Q: What does dielectric-dependent PBE0 give for an a-Dy2Mg2O5 gate dielectric on GaN (remark: a learned potential made the glass; 4f levels left out)?
A: The calculated electronic band gap of the insulating layer is 5.586 eV.

Task: estimate the dielectric-dependent PBE0 result for an a-Ti0.7Nb0.3O1.56N0.39 gate dielectric on GaN (remark: a learned potential made the glass).
Answer: calculated electronic band gap of the insulating layer 3.604 eV